Calculated properties

When Gd2 O6 S1 (space group C2/c) is calculated with r2SCAN, the net magnetization is 0.00 Bohr magnetons per atom.

We ran r²SCAN+rVV10 on Ba1 La1 P1 S1 (space group P4/nmm) and found that its net magnetization is 0.00 Bohr magnetons per atom.

We ran r2SCAN on As2 Ba2 Li1 Mg1 (space group Ibam) and found that its maximum local moment m_max is 0.14 μB, its magnetisation μ_0M is 0.06 T, its absolute spin polarisation at the Fermi level is 88 % and its magnetic energy difference ΔE = E_other − E_FM (lowest-energy other order) is 35 meV per magnetic atom.

When As1 Li7 O10 Si2 (space group Pmn21) is calculated with r2SCAN, the E_form is -2.46 eV/atom.

When Po6 Rb1 Sn2 Tl1 (space group P1) is calculated with r2SCAN, the net magnetization is 0.00 Bohr magnetons per atom.

We ran r2SCAN on F6 Pb2 Sn1 (space group Fmm2) and found that its calculated E_g^dir is 3.49 eV.

When B1 Li3 O3 (space group Pnma) is calculated with r²SCAN+rVV10, the E_form is -2.41 eV/atom.

When Be2 Cs2 Mg1 Se4 (space group P42/mcm) is calculated with r²SCAN+rVV10, the net magnetization is 0.00 Bohr magnetons per atom.

We ran r²SCAN+rVV10 on Cu1 O1 (space group P42/m) and found that its E_form is -0.75 eV/atom. Experiment gives Cu1 O1 (C2/c) a formation enthalpy of -157 kJ/mol (298 K).

When As1 Cl7 (space group P21/m) is calculated with r²SCAN+D4, the calculated band gap is 1.64 eV.

When Cu1 Mg2 Ni1 O4 (space group P2/m) is calculated with r²SCAN+U, the E_form is -1.99 eV/atom.

When Cu1 Li1 S1 (space group P4/nmm) is calculated with PBEsol, the magnitude ratio of negative to positive mode contributions to the CTE at 300 K (PBEsol) is 0.0 %.